Calculated properties

| compound | symmetry | functional | remark | atomic volume [Å3/atom] |
|---|---|---|---|---|
| Mg2Hf3ZrIn2 | Fmmm, No. 69 | PET-OMat-S (machine-learned potential) | - | 22 |
| Na3FeSiCO7 | P21/m, No. 11 | PBEsol | not the ground state | 12 |